Calculated properties

[r2SCAN+rVV10] wurtzite cadmium(II) selenide, substitutional Cu on the Cd site (CuCd): distance between Cu and its nearest neighbor Se in the 0 charge state = 2.43 Å, Cu displacement from the ideal lattice site, charge state 0 = 0.03 Å
[a collision-limit estimate on ωB97M-V//PBE0-D3(BJ)] gas-phase reaction SbMe2(OSiMe3) → SbMe2 + OSiMe3 (remark: not checked against measurements): log10 k∞ (s⁻¹), upper bound, 200 °C = -20.7, log10 k∞ (s⁻¹), upper bound, 300 °C = -13.7, log10 k∞ (s⁻¹), upper bound, 400 °C = -8.8
[HSE06] elemental silicon, substitutional Sb impurity paired with a substitutional Zn impurity (SbSi–ZnSi), charge 0, spin 1/2, about Cs symmetry, nucleus: Si with 1 Zn at 2.32 Å and 3 Si at 2.33 to 2.34 Å, 4.01 Å from the atom with the most spin (remark: probably depends on the cell's size; rough, as it's sensitive to the k-mesh; the isotropic part lacks core polarization): A_iso(²⁹Si) = 10.9 MHz, b(²⁹Si) (A∥ = a + 2b) = -1.10 MHz
[optB88-vdW//rev-vdW-DF2] the reaction Ru(acac)3* → Ru(CH3C(O)CHC(CH2)O)(acac)2* + H* on Ru(0001) precovered with 3.8 NH per nm², 1.59 nm² cell, acac: acetylacetonate (remark: the same calculation in rev-vdW-DF2 missed its lab check on clean surfaces' barriers; any barrier to entering the layer is left out): transition-state energy referenced to the vapour-phase reactant = -1.99 eV
[r2SCAN+rVV10] pyridine adsorbed on α-cristobalite SiO2(101) with 4.9 Si-CH3 per nm², undissociated, 0.61 molecules/nm² (remark: not checked against measurements): adsorption energy E_ads (negative = exothermic) = -0.34 eV
[r2SCAN+rVV10] initially bare Mo(100), after adsorbing 5.1 S per nm², reaction 1/2 S2(g) → S(surface), 0.79 nm² cell (remark: this method missed its lab check; r2SCAN+rVV10's magnetism here may be an artefact): mean energy change of the reaction on going from zero to this coverage = -4.55 eV, avg. reaction energy, initial coverage 2.5 nm⁻², final coverage as stated = -4.54 eV
[LAK on r2SCAN geometries] amorphous In2O3, In atom (bonded to 6 O at 2.09 to 2.44 Å), defect-free, quenched sample 4 (remark: such values missed their lab check, which had only other elements; a learned potential made the glass): C_Q(¹¹⁵In) = 232 MHz
[a mean-field microkinetic model on optB88-vdW//rev-vdW-DF2 (worse than guessing on published processes)] thermal ALD of RhSi on Si-terminated MnP-type RhSi(011) (axes b < a < c) from Rh(Me-amd)(CO)2, then SiH3N(CH3)2, doses: 10 Pa for 2 s then 100 Pa for 10 s, with 5 s purges, Me-amd: N,N'-dimethylacetamidinate (remark: this model missed its lab check; growth from the precursor alone may be false; the precursor already loosens a ligand as it lands; the model has no sink for the precursor's carbon, so any that stays limits growth; unlimited, CVD-like growth from an endless supply of gas, with solid C favoured): net growth per cycle of rhodium at a deposition temperature of 200 °C = 3.6 atoms/nm², net growth per cycle of silicon at a deposition temperature of 200 °C = 4.7 atoms/nm², net growth per cycle of rhodium at a deposition temperature of 300 °C = 650 atoms/nm², net growth per cycle of silicon at a deposition temperature of 300 °C = 860 atoms/nm², net growth per cycle of rhodium at a deposition temperature of 400 °C = 23000 atoms/nm², net growth per cycle of silicon at a deposition temperature of 400 °C = 30000 atoms/nm²
[RPBE at r2SCAN's lattice] 4H-carborundum, substitutional B on the C site paired with an O interstitial defect (B_{C}–O_{i}), 4H polytype, charge +1, Cs symmetry, local vibrational mode: the 2nd highest of 4, an asymmetric Si-B-Si stretch: harmonic wavenumber = 1004 cm⁻¹
[HSE06 + a hydrogenic model with r2SCAN's band mass] CuAu-ordered GaAlAs2 [P-4m2], Sn on Al's site, an ordered alloy (remark: not converged with the cell's size; this method missed its lab check): (+/0) defect level above the top of the valence band = 1.83 eV, (+/0) defect level below the bottom of the conduction band = 0.02 eV
[B3LYP-D4/C-PCM] transition state of the first step in aqueous-phase In-O cleavage of the In2O3 model compound In(OH)2(H2O)-OIn(OH)2(H2O) by Cl⁻, 3 further explicit waters, etchant at 1 mol/L, a path on which the metal first binds the new group; at this point: In-Cl forms: In–O distance to the leaving group = 2.146 Å, absolute value of the imaginary frequency = 63 cm⁻¹, internuclear distance of the nascent In–Cl bond = 3.101 Å, bond angle between the attacking and departing groups = 69 degrees
[optB88-vdW//rev-vdW-DF2] SiI2N(CH3)2* dissociation to SiIN(CH3)2* + I* over Si-terminated TiSi(210) (lattice constants b < c < a) (remark: the same calculation in rev-vdW-DF2 missed its lab check): reaction barrier measured from the adsorbed reactant = 0.06 eV